{"compound": "X2-Sc2SiO5", "system": "compare: mixture", "method": "PBEsol against the same mixture relaxed again", "energy in PBEsol above the mixture of its competing phases [meV per atom]": 17}